Simulation summary

Compound	Space group	Case	Theory	Remark	Result
AlNi$_{2}$Lu$_{2}$	Immm	single-crystalline, (001) top surface, I ∥ [100], specularity parameter p = 0 at all surfaces	r²SCAN + a Boltzmann size-effect model	not checked against measurements; its bulk resistivity comes from a calculation that missed its lab check	thin-film resistivity at 295 K (5 nm thick) 14.7 μΩ cm; thin-film resistivity at 295 K (10 nm thick) 12.6 μΩ cm; thin-film resistivity at 295 K (20 nm thick) 11.5 μΩ cm
TaIr	Pmma	(001) top surface, current in that plane and perpendicular to [010], single crystal with fully diffuse surfaces	PBEsol + a Boltzmann size-effect model	not checked against measurements; its bulk resistivity comes from a calculation that missed its lab check; the lattice has imaginary phonons at 295 K in one or more functionals	thin-film resistivity at 295 K (5 nm thick) 57.6 μΩ cm; thin-film resistivity at 295 K (10 nm thick) 51.4 μΩ cm; thin-film resistivity at 295 K (20 nm thick) 48.1 μΩ cm
Sn$_{4}$Ni$_{3}$	C2/m	single-crystalline, (110) top surface, I ∥ [001], specularity parameter p = 0 at all surfaces	r²SCAN + a Boltzmann size-effect model	not checked against measurements; its bulk resistivity comes from a calculation that missed its lab check	thin-film resistivity at 295 K (5 nm thick) 24.7 μΩ cm; thin-film resistivity at 295 K (10 nm thick) 19.9 μΩ cm; thin-film resistivity at 295 K (20 nm thick) 17.1 μΩ cm
GaPtSc	Pnma	monocrystalline, zero surface specularity, mean over crystallographic orientations	RPBE + a Boltzmann size-effect model	not checked against measurements; its bulk resistivity comes from a calculation that missed its lab check	thin-film resistivity at 295 K (5 nm thick) 49.8 μΩ cm; thin-film resistivity at 295 K (10 nm thick) 41.3 μΩ cm; thin-film resistivity at 295 K (20 nm thick) 37.0 μΩ cm; thin-film resistivity at 295 K (50 nm thick) 34.6 μΩ cm